Simulation summary

Task: estimate the PBEsol result for the point defect $\mathrm{Pd_{Pt}}$ (10-fold site) in orthorhombic MoPt$_2$Si$_3$ (space group Pmc2$_1$) (1 in 8).
Answer: density of states within about 0.4 eV of the Fermi level 0.215 states/eV per atom

Q: What does r2SCAN+SOC give for a (100)-oriented surface of tetragonal Sr$_4$Sb$_2$N (space group I4/mmm) (10.0 Å film)?
A: The density of states within about 0.2 eV of the Fermi level is 0.935 states/eV per atom.

Task: estimate the HSE06 result for the point defect $\mathrm{Mn_{Ir}}$ in cubic NaBaIrH$_6$ (space group F-43m) (1 in 4) (remark: doubtful: the run may have ended in a false, metastable or unconverged electronic or spin state).
Answer: calculated widest gap near the Fermi level 2.741 eV and calculated gap between filled and empty levels 2.741 eV

Task: estimate the LDA result for a (001)-oriented surface of NaCl-type GdP (11.3 Å film).
Answer: density of states within about 0.2 eV of the Fermi level 0.107 states/eV per atom and largest spin moment on one atom 7.107 μB

Q: What does r2SCAN give for the point defect $\mathrm{Ru_{Mo}}$ in scheelite-type CaMoO$_4$ (space group I4$_1$/a) (1 in 4)?
A: The net spin moment of the cell is 2 μB and the largest spin moment on one atom is 1.116 μB.

Q: What does r2SCAN give for a (11-20)-oriented surface of hexagonal TaWC$_2$ (space group P-6m2) (5.9 Å film)?
A: The mean distance to the nearest neighbour is 2.090 Å, the distance between the film's outermost nuclei is 4.368 Å and the shortest distance between two atoms is 2.013 Å.

Task: estimate the PBEsol result for Sr4Cu4Bi3Sb (space group Imm2).
Answer: bulk modulus 49 GPa

Q: What does PBEsol+DMFT give for the point defect $\mathrm{Mo_{Se}}$ in trigonal Se (5.56% Mo)?
A: The largest lasting moment of a d shell in the paramagnet is 1.734 μB and the largest instantaneous moment of a d shell is 2.354 μB.